{"compound": "strontium iron zirconium oxide (Sr3Fe2ZrO9)", "space_group": "No. 164", "method": "r2SCAN+U", "reflectance (450 nm) [%]": 19, "reflectance (550 nm) [%]": 10, "reflectance (633 nm) [%]": 15, "reflectance (650 nm) [%]": 17}
{"compound": "strontium yttrium chromium oxide (Sr3YCrO6)", "space_group": "No. 167", "method": "r2SCAN+U", "Neel temperature [K]": 7.3, "mean field temperature [K]": 16, "Curie Weiss temperature [K]": -19, "magnon bandwidth [meV]": 2.8, "fastest magnon speed [km/s]": 2.3, "slowest magnon speed [km/s]": 0.63}
{"compound": "barium yttrium scandium telluride (Ba2YScTe5)", "space_group": "No. 36", "method": "r2SCAN+rVV10 shifted to the HSE06 gap", "computed onset above band gap [eV]": 0.58, "onset of direct absorption at 10 per μm [eV]": 2.54, "direct absorption at 589 nm [per μm]": 0.42, "efficiency of an ideal solar cell 0.5 μm thick by direct absorption [%]": 14.3}
{"compound": "C6H15N3O7", "space_group": "No. 15", "method": "r2SCAN+rVV10 shifted to the HSE06 gap", "onset of direct absorption at 1 per μm [eV]": 6.02, "computed onset above band gap [eV]": 0.36, "onset of direct absorption at 10 per μm [eV]": 7.02, "direct absorption at 589 nm [per μm]": 0.00, "efficiency of an ideal solar cell 0.5 μm thick by direct absorption [%]": 0.0}